Simulation summary

| Compound | Symmetry | System | Theory | Remark | Result |
|---|---|---|---|---|---|
| F-decorated V_O near the interface of amorphous Al$_{2}$O$_{3}$ on SnO(001) | - | located in SnO, interface 1 at a distance of 2.7 Å | HSE06+D3(BJ) | one site in one model; shallow levels aren't counted | equilibrium defect charge state across the full band gap of SnO 1 e |
| Cu3Al | Pmmn | free-standing 0.84 nm thick (100) film, with the a axis shorter than b, 4 atomic layers | r2SCAN | not checked against measurements | E − E$_{bulk}$ per atom at 0 K 0.266 eV atom⁻¹; excess energy per unit nominal surface area at 0 K 1.49 J/m² |
| added Ga atom in a-Ta$_{2}$O$_{5}$ | - | q = +3, cell-to-cell mean | DD-PBE0 on r2SCAN geometries | not checked against measurements; a learned potential made the glass | migration barrier over 10 Å from the lowest-energy site 2.32 eV |
| w-aluminum nitride | - | W substitutional on Al (W$_\text{Al}$), charge -1, spin 2, about Cs symmetry, nucleus: Al with 4 N at 1.85 to 1.91 Å, 3.07 Å from the atom with the most spin | PBEsol on HSE06 geometries | sensitive to the k-mesh; the isotropic part lacks core polarization | ²⁷Al Fermi contact coupling A$_{iso}$ 9.13 MHz; ²⁷Al anisotropic hyperfine constant b (A∥ = a + 2b) 0.74 MHz |
| indium gallium zinc oxide (ZnInGaO$_{4}$) | No. 160 | Gd substitutional on Ga (Gd$_\text{Ga}$), ordered model, q = 0, defect density 1e20 cm⁻³, orientational average | HSE06 (partly with r2SCAN force constants) + T-matrix and Boltzmann transport | the same calculation in r2SCAN missed its lab check; the real, disordered material conducts heat much less well | κ$_{ph}$ at T = 200 K 31.7 W/m·K; κ$_{ph}$ at T = 400 K 14.5 W/m·K; κ$_{ph}$ at T = 600 K 9.49 W/m·K |
| BPSG with an atomic ratio B:P:Si = 3:2:14 (modeled as Si$_{28}$B$_{6}$P$_{4}$O$_{75}$) | - | reaction B-O + H2S → B-SH + H-O of one molecule with one B-O bond, one site chosen for a low-lying TS, bond length 1.37 Å, attacked B neighbors: 3 O, leaving O neighbors: 1 B + 1 Si, B–O–Si angle: 127° | r2SCAN+rVV10 | this method missed its lab check on reaction energies; the glass is a bond-switching model | ΔE$_{rxn}$ (vs. free molecule + empty glass, negative = favourable) 0.35 eV |
| gaseous Hf(O)H2 | - | name: dihydridooxohafnium | CCSD(T)//ωB97X-D3(BJ) | - | EA (adiabatic) 1.49 eV |
| C | Fd-3m | Si on C's site next to interstitial H, net spin 1 μB at charge 0 and 0 μB at charge -1, in a metastable form at charge -1 | HSE06 | the pair isn't bound at some charges | (0/-) acceptor level above the valence band 3.80 eV; (0/-) acceptor level below the conduction band 1.50 eV |
| HZO (HfZrO$_{4}$) | No. 2 | K substitutional on Zr (K$_\text{Zr}$), alloy with an ordered atomic arrangement | DD-RSH-CAM | a charge may not be stable | (-/2-) double acceptor level above the valence band 2.39 eV; (-/2-) double acceptor level below the conduction band 4.14 eV; (2-/3-) triple acceptor level above the valence band 2.39 eV; (2-/3-) triple acceptor level below the conduction band 4.14 eV |
| reactant complex (RC) for the ligand-exchange reaction MoO(CH$_{3}$)Cl$_{3}$ + Al(CH$_{3}$)$_{3}$ → MoO(CH$_{3}$)$_{2}$Cl$_{2}$ + Al(CH$_{3}$)$_{2}$Cl in the gas phase | - | total electron spin 0 | ωB97M-V//ωB97X-D3(BJ) | not checked against measurements | relative enthalpy at 298 K (vs. separated reactants) -33.6 kJ/mol |
| zinc-blende aluminum arsenide | - | C-Te pair (C$_\text{As}$–Te$_\text{As}$), charge 0, atom: Al with 1 C at 1.99 Å, 2 As at 2.50 Å and 1 Te at 2.77 Å, 2.0 Å from the defect | PBEsol ΔSCF on r2SCAN geometries | such values missed their lab check, which had only other elements; one k-point can split like atoms by about 0.3 eV | Al 2p core-level shift relative to the perfect crystal 0.25 eV |
| β-Si3N4 | P63/m | C on Si's site next to Hf on Si's site, charge 0, atom: C with 3 N at 1.35 to 1.40 Å, part of the defect | HSE06 ΔSCF on r2SCAN geometries | such values missed their lab check | ΔE$_{B}$(C 1s) relative to C_Si (q = 0) -0.33 eV |
| amorphous indium zinc oxide with an atomic In:Zn ratio of 1:1 | - | O atom (neighbours Zn at 1.95 Å (which has 4 O), In at 2.09 Å (5 O), In at 2.16 Å (6 O), In at 2.23 Å (5 O); 2.56 Å from the defect) at an O vacancy holding one H (charge +1; as H on metal; the missing O was bonded to 3 In and 1 Zn; nearest metals Zn at 1.8 Å, In at 2.2 Å, In at 2.3 Å, In at 2.8 Å and In at 2.9 Å) | LAK ΔSCF on r2SCAN geometries | not checked against measurements; a learned potential made the glass; without the cell's charged background, about 0.2 eV higher per unit of positive charge | oxygen 1s core-level binding energy minus its mean value in the film without defects 0.19 eV |
| nitrided Si(001)/SiO$_{2}$ stack | - | Si atom (bonded to 1 O at 1.66 Å, 1 S at 2.12 Å and 2 Si at 2.34 to 2.35 Å; bonded to the added S; 1.2 Å into the Si from the interface) at a regular Si-Si bond with added S (charge 0; 0.9 Å into the Si from the interface) in a stack | r2SCAN ΔSCF on HSE06 geometries | atoms' shifts narrowly missed their lab check; one small model of the interface; the frozen core made Si's shifts 12% too large in test molecules | binding-energy shift of the Si 2p photoemission line from its mean position in the defect-free Si interior 1.50 eV |
| the N-terminated rock-salt TaN(111) / fcc Cu(111) junction | - | listed from the bottom up, matched at 9:13 surface cells, strained by up to 1.2%, each crystal's close-packed rows turned from the last one's by 14° | LAK + Landauer transport | the same calculation in r2SCAN missed its lab check on sharp joins of pure metals; an idealized interface; a form of nearly equal energy has another resistance; a layer is distorted or partly rebuilt | specific resistance (resistance × area) 4.27 fΩ m²; average probability that an electron coming from the upper Cu is reflected 82.1 %; Landauer G/A 0.1995 ×10¹⁵ S/m² |
| reaction Al(CH3)2(Cp)* → Al(CH3)2* + (Cp)* on Al/Cu-terminated η2-CuAl(001) (axes b < c < a) | - | - | rev-vdW-DF2 | this method puts whole depositions too far uphill | reaction energy with each species adsorbed separately -0.24 eV |